Simulation summary

We ran r2SCAN on Ti substituting for W (next to 6 V and 2 W) in V3W5 (Im-3m) (1 in 20) and found that its lattice constant a is 6.193 angstrom, its ⟨d⟩ from the doped site to its 8 NNs is 2.705 angstrom and its ΔV$_{atom}$/V$_{atom}$ is 0.090 %.

When InCr$_4$NiSe$_8$ (F$\bar{4}$3m, cubic) is calculated with PBEsol (remark: doubtful), the lattice constant a is 10.42 angstrom.

When Cu at the Ni position (CuNi) (site 3 of 4) in MnFe$_2$Ni$_3$ (P4/mmm, tetragonal) (8.33% Cu) is calculated with PBEsol, the lattice constant a is 2.447 angstrom, the lattice constant c is 21.43 angstrom, the ⟨d⟩ from the doped site to its 12 NNs is 2.498 angstrom and the ΔV$_{atom}$/V$_{atom}$ is 0.324 %.

We ran r2SCAN on Nb$_4$AlC$_2$P (P$\bar{6}$m2, hexagonal) and found that its lattice constant a is 3.211 angstrom, its lattice constant c is 12.69 angstrom, its density is 6.647 g/cm3, its avg. NN distance r$_{NN}$ is 2.327 angstrom and its shortest interatomic distance d$_{min}$ is 2.182 angstrom.